Calculated properties

Re-for-In substitution in a freestanding monolayer of InSe
functional: rev-vdW-DF2
remark: such values missed their lab check
transition level above valence band (+2/+1): -0.37 eV
transition level below conduction band (+2/+1): 1.83 eV
transition level relative to the vacuum level (+2/+1): -6.52 eV
transition level above valence band (+1/0): 0.50 eV
transition level below conduction band (+1/0): 0.96 eV
transition level relative to the vacuum level (+1/0): -5.66 eV

GaN, $\mathrm{Ge_{Ga}}$-$\mathrm{Mn_{Ga}}$ complex, lowest formation energy configuration for each q
functional: HSE06
remark: not checked against measurements
transition level above valence band (+1/0): 1.22 eV
pressure coefficient of the transition level's height above the valence band (+1/0): 15 meV/GPa
pressure coefficient of the transition level's depth below the conduction band (+1/0): 24 meV/GPa

HfZrO4 (space group Pc), La on Hf's site next to Mg on Hf's site, an ordered alloy, in its lowest form at each charge
functional: HSE06
remark: the pair may not be bound; its two charges lie on unlike sites or axes; not checked against measurements
transition level above valence band (-1/-3): 1.74 eV
pressure coefficient of the transition level's height above the valence band (-1/-3): 11 meV/GPa
pressure coefficient of the transition level's depth below the conduction band (-1/-3): -1 meV/GPa

cubic diamond (C), $\mathrm{Li_{C}}$ defect, total spin moment of 2 μB in the -1 charge state and 1 μB in the -2 charge state
functional: HSE06
transition level above valence band (-1/-2): 3.30 eV
transition level below conduction band (-1/-2): 1.99 eV

corundum (Al$_{2}$O$_{3}$), $\mathrm{Ga_{Al}}$-$\mathrm{H_{i}}$ complex, spin-polarized, total moment 1 μB at charge state -2 and 0 μB at charge state -3, not the lowest-energy structure but a metastable one at charge state -2
functional: r2SCAN
remark: it has rearranged away from the named sites; the pair isn't bound at some charges; this method missed its lab check
transition level above valence band (-2/-3): 6.46 eV
transition level below conduction band (-2/-3): 0.69 eV

ZnInGaO$_{4}$ (space group R3m, rhombohedral), $\mathrm{Sr_{In}}$ defect
functional: DD-RSH-CAM
remark: the host's gap may be too wide; this method missed its lab check
transition level above valence band (+1/-1): 1.72 eV
transition level below conduction band (+1/-1): 2.77 eV

antiferroelectric PbZrO$_{3}$, $\mathrm{Re_{Pb}}$ defect, 4h lattice site, first shell of 8 O atoms, mean neighbour separation 2.73 Å
functional: G₀W₀@r²SCAN + r²SCAN relaxation energies
remark: spin-orbit coupling matters here, and is left out; less sure for a partly filled d or f shell; an unsure finite-size correction; the host's gap is unsure; not converged with the cell's size; not checked against measurements
transition level above valence band (+5/+4): 1.30 eV

m-ZrO$_{2}$, $\mathrm{C_{O}}$-$\mathrm{Ti_{Zr}}$ complex, lowest formation energy configuration for each q
functional: DD-r²SCAN
remark: its two charges lie on unlike sites or axes; not checked against measurements
transition level above valence band (+4/+2): 2.79 eV
pressure coefficient of the transition level's height above the valence band (+4/+2): -28 meV/GPa
pressure coefficient of the transition level's depth below the conduction band (+4/+2): 30 meV/GPa

MgO (space group Fm-3m), B on O's site
functional: r²SCAN with HSE06 band edges
remark: an unsure finite-size correction; the host's gap may be too narrow; the carriers probably lie mostly on the host's atoms
transition level above valence band (+5/+4): 1.28 eV
transition level below conduction band (+5/+4): 5.25 eV

fluorite CaF$_{2}$, $\mathrm{Au_{i}}$ defect
functional: G₀W₀@r²SCAN + r²SCAN relaxation energies
remark: a lower state may be missing; the guest may have taken a host atom's site; spin-orbit coupling matters here, and is left out; less sure for a partly filled d or f shell; an unsure finite-size correction; the carriers may be the host's own; a charge may not be stable; the host's gap may be too narrow; not converged with the cell's size; not checked against measurements
transition level above valence band (+3/+2): 2.56 eV

1T-HfS$_{2}$, $\mathrm{Mn_{i}}$ defect
functional: HSE06
remark: a lower state may be missing; a less sure level; may be too deep; less sure for a partly filled d or f shell; this method missed its lab check
transition level above valence band (+2/+1): 1.69 eV
transition level below conduction band (+2/+1): 0.18 eV

freestanding monolayer 2H-MoTe$_{2}$ with NH$_{2}$ at the Te site
functional: rev-vdW-DF2
remark: the same atoms are lower as another defect; such values missed their lab check
transition level above valence band (0/-1): 1.28 eV
transition level below conduction band (0/-1): -0.18 eV
transition level relative to the vacuum level (0/-1): -3.80 eV
transition level above valence band (-1/-2): 1.82 eV
transition level below conduction band (-1/-2): -0.71 eV
transition level relative to the vacuum level (-1/-2): -3.26 eV